DFT results

Task: estimate the harmonic transition-state theory on rev-vdW-DF2 result for the loss of one H atom from adsorbed CHC(O)CHCO to the Rh(100) surface, leaving CC(O)CHCO* and H* (remark: this method missed its lab check on barriers).
Answer: log10(k1/s⁻¹), forward step, T = 200 °C 7.7, log10(k1/s⁻¹), forward step, T = 300 °C 8.8, log10(k1/s⁻¹), forward step, T = 400 °C 9.6 and lg(k_rev/s⁻¹) at 300 °C, site-normalised, unit coverages 7.1

Q: What does harmonic transition-state theory on rev-vdW-DF2 give for the reaction cyclo[CH(SiI)CHCHCHCH]* → (Cp)* + SiI* on Si-terminated ZrSi2(021) (axes c < a < b) (remark: this method missed its lab check on barriers)?
A: The log10(k1/s⁻¹), forward step, T = 200 °C is 11.3, the log10(k1/s⁻¹), forward step, T = 300 °C is 11.8, the log10(k1/s⁻¹), forward step, T = 400 °C is 12.1 and the lg(k_rev/s⁻¹) at 300 °C, site-normalised, unit coverages is 5.8.

Task: estimate the harmonic transition-state theory on rev-vdW-DF2 result for the reaction MoH2(EtCp)2* + O* → MoH2(cyclo[C(CHCH3)CHCHCHCH])(EtCp)* + OH* on Mo(110) precovered with 9.1 O per nm² (lateral cell area: 1.75 nm²) (remark: this method missed its lab check on clean surfaces' barriers; an adsorbate's ring lies on the surface, and has nearly left its metal; a lower minimum lies just before the saddle; may be too fast, as any rise to the separated fragments isn't counted).
Answer: 200 °C forward rate constant per site at unit coverages, log10(k/s⁻¹) -1.3, 300 °C forward rate constant per site at unit coverages, log10(k/s⁻¹) 0.9 and 400 °C forward rate constant per site at unit coverages, log10(k/s⁻¹) 2.4

Q: What does harmonic transition-state theory on rev-vdW-DF2 give for HCOOH(ads) → CHOH(ads) + O(ads) on Me-amd-precovered (2.4 nm⁻²) Ru(10-15) (1.69 nm² cell, Me-amd: N,N'-dimethylacetamidinate) (remark: this method missed its lab check on clean surfaces' barriers)?
A: The log10(k1/s⁻¹), forward step, T = 200 °C is 6.3, the log10(k1/s⁻¹), forward step, T = 300 °C is 7.3, the log10(k1/s⁻¹), forward step, T = 400 °C is 8.1 and the lg(k_rev/s⁻¹) at 300 °C, site-normalised, unit coverages is 0.9.

Q: What does harmonic transition-state theory on optB88-vdW//rev-vdW-DF2 give for the reaction cyclo[CH(SiI)CHCHCHCH]* → (Cp)* + SiI* on Mo/Si-terminated tetragonal MoSi2(110) (remark: the same calculation in rev-vdW-DF2 missed its lab check on barriers; the saddle has no imaginary mode on a rigid slab; the barrier may be too low, as DFT didn't follow the whole path; a much lower path may exist)?
A: The log10(k1/s⁻¹), forward step, T = 200 °C is 2.1, the log10(k1/s⁻¹), forward step, T = 300 °C is 4.2, the log10(k1/s⁻¹), forward step, T = 400 °C is 5.8 and the lg(k_rev/s⁻¹) at 300 °C, site-normalised, unit coverages is 6.3.

Task: estimate the harmonic transition-state theory on r²SCAN+rVV10//rev-vdW-DF2 result for the reaction Ni(CH2CHCH2)(Cp)* → Ni(CH2CHCH)(Cp)* + H* on Ni/Si-terminated NiSi(111) precovered with 2.6 Si per nm² (lateral cell area: 1.16 nm²) (remark: the same calculation in rev-vdW-DF2 missed its lab check on clean surfaces' barriers; may be too fast, as any rise to the separated fragments isn't counted).
Answer: log10(k1/s⁻¹), forward step, T = 200 °C 1.6, log10(k1/s⁻¹), forward step, T = 300 °C 3.7 and log10(k1/s⁻¹), forward step, T = 400 °C 5.1

Q: What does harmonic transition-state theory on optB88-vdW//rev-vdW-DF2 give for the reaction CH2CH(CH2)O* + O* → CH2CH(CH)O* + OH* on Ir(100) (remark: the same calculation in rev-vdW-DF2 missed its lab check on barriers)?
A: The 200 °C forward rate constant per site at unit coverages, log10(k/s⁻¹) is 3.4, the 300 °C forward rate constant per site at unit coverages, log10(k/s⁻¹) is 5.1, the 400 °C forward rate constant per site at unit coverages, log10(k/s⁻¹) is 6.2 and the lg(k_rev/s⁻¹) at 300 °C, site-normalised, unit coverages is 4.8.

Q: What does harmonic transition-state theory on optB88-vdW//rev-vdW-DF2 give for the reaction NH* + O* → OH* + N* on Sc/Si-terminated ScSi(010) (axes c < a < b) (remark: the same calculation in rev-vdW-DF2 missed its lab check on barriers; a lower minimum lies just before the saddle)?
A: The 200 °C forward rate constant per site at unit coverages, log10(k/s⁻¹) is 11.6.

Q: What does harmonic transition-state theory on rev-vdW-DF2 give for SiH2I2* → SiHI2* + H* on Si-terminated Mo3Si(110) with 8.9 Si/nm² preadsorbed (lateral cell area: 1.35 nm²) (remark: this method missed its lab check on clean surfaces' barriers; DFT didn't follow the whole path)?
A: The log10(k1/s⁻¹), forward step, T = 200 °C is 10.3, the log10(k1/s⁻¹), forward step, T = 300 °C is 10.6, the log10(k1/s⁻¹), forward step, T = 400 °C is 10.8 and the log₁₀ of the surface reaction probability per collision from the gas phase at 300 °C is -0.9.

Q: What does harmonic transition-state theory on RPBE//rev-vdW-DF2 give for the reaction SiH3N(CH3)2* → N(CH3)2* + SiH3* on Co/Si-terminated CoSi(100) precovered with 3.2 Me-amd per nm² (1.56 nm² cell, Me-amd: N,N'-dimethylacetamidinate) (remark: it may split as it lands; the layer has a lower arrangement that the search missed; only an estimate, as no saddle converged; may be too fast, as any rise to the separated fragments isn't counted; the reactant is unbound in this method, so this means little)?
A: The log10(k1/s⁻¹), forward step, T = 200 °C is -0.1, the log10(k1/s⁻¹), forward step, T = 300 °C is 2.3 and the log10(k1/s⁻¹), forward step, T = 400 °C is 4.0.

Q: What does harmonic transition-state theory on rev-vdW-DF2 give for the reaction Hf(CH3)* + H* → Hf* + CH4* on Hf/N-terminated HfN(100) (remark: this method missed its lab check on barriers; the saddle is only one stage's, and another may be higher; a lower minimum lies just before the saddle; DFT didn't follow the whole path)?
A: The 200 °C forward rate constant per site at unit coverages, log10(k/s⁻¹) is 1.1, the 300 °C forward rate constant per site at unit coverages, log10(k/s⁻¹) is 3.3 and the 400 °C forward rate constant per site at unit coverages, log10(k/s⁻¹) is 4.9.

Q: What does harmonic transition-state theory on r²SCAN+rVV10//rev-vdW-DF2 give for the reaction Si2Cl6* → SiCl2SiCl3* + Cl* on Si-terminated CoSi2(111) precovered with 3.6 CO per nm² (1.12 nm² cell) (remark: the same calculation in rev-vdW-DF2 missed its lab check on clean surfaces' barriers; may be too fast, as any rise to the separated fragments isn't counted)?
A: The log10(k1/s⁻¹), forward step, T = 200 °C is -2.3, the log10(k1/s⁻¹), forward step, T = 300 °C is 0.3, the log10(k1/s⁻¹), forward step, T = 400 °C is 2.2 and the common logarithm of the reaction probability per surface collision from the gas phase at 300 °C, layer blocking not included is -11.4.